DFT results

crystal, system, functional, remark, energy of the activated complex relative to the reactant in the gas phase [eV]
CH3OH* → CH3O* + H* step on the (10-15) facet of Ru precovered with 1.2 DMPD per nm², "1.69 nm² cell, dmpd: 2,4-dimethylpentadienyl", rev-vdW-DF2, this method missed its lab check on clean surfaces' barriers; any barrier to entering the layer is left out, -0.52
the reaction HCOOH* → CHOH* + O* on Mo(110) precovered with 10.7 CO per nm², 1.12 nm² cell, rev-vdW-DF2, this method missed its lab check on clean surfaces' barriers; any barrier to entering the layer is left out, 0.06
dissociation of adsorbed HCOOH to adsorbed COOH and H on Ir(111) with 3.1 preadsorbed acetylacetonate ligands per nm², "1.61 nm² cell, acac: acetylacetonate", RPBE//rev-vdW-DF2, "the layer has a lower arrangement that the search missed; counts from the reactant's rearranged layer; the top may be too high, as its layer is in a higher form than the reactant's; the search may have missed a lower arrangement of the layer; any barrier to entering the layer is left out", 1.86
HCOOH* → HCO* + OH* step on acac-precovered Rh(211) (1.7 acac nm⁻²), "1.78 nm² cell, acac: acetylacetonate", rev-vdW-DF2, this method missed its lab check on clean surfaces' barriers; any barrier to entering the layer is left out, -0.45